YLF (YLF), (101) surface plane, thickness t = 9.3 Å | HISS (remark: doubtful: the cell's symmetry or starting geometry may have kept it from a lower structure) | calculated Eg (direct) 9.489 eV; vs experiment: bulk LiYF4 (I41/a): optical gap 10.7 eV (single crystal, reflection spectra)
calcium nitride (P-3m1), (11-20) surface plane, thickness t = 7.7 Å | HSEsol | calculated Eg (direct) 1.331 eV; vs experiment: bulk Ca3N2 (α, anti-bixbyite, Ia-3): band gap 1.55 eV